r2SCAN meta-GGA run on CaPd4In3 in P4/mmm finished: colour CIELAB (L*) = 76, colour CIELAB (a*) = -1, colour CIELAB (b*) = 6, colour CIELAB (C*) = 6
r2SCAN meta-GGA run on HfCo2P2 in I4/mmm finished: colour CIELAB (L*) = 75, colour CIELAB (a*) = 1, colour CIELAB (b*) = 2, colour CIELAB (C*) = 2